Calculated properties

Crystal  Method  Remark  Intrinsic activation energy of the surface step, from the adsorbed reactant [eV]
the reaction CH3CO* → CH3C* + O* on Mo(321)  rev-vdW-DF2  this method missed its lab check  0.24
reaction Rh(Cp)* → Rh* + (Cp)* on Rh(211)  r2SCAN+rVV10//rev-vdW-DF2  the same calculation in rev-vdW-DF2 missed its lab check; the slab's lower magnetic state isn't used  0.46
CCCHCC(ads) → CCHCC(ads) + C(ads) on Ru(10-11)  optB88-vdW//rev-vdW-DF2  the same calculation in rev-vdW-DF2 missed its lab check  0.97
the reaction CCHCHCHCC* → CCHCHCHC* + C* on Ir(211)  optB88-vdW//rev-vdW-DF2  the same calculation in rev-vdW-DF2 missed its lab check  0.74
elementary step CH3CH* → CH2CH* + H* at the Ni/Si-terminated (111) surface of NiSi  optB88-vdW//rev-vdW-DF2  the same calculation in rev-vdW-DF2 missed its lab check  1.43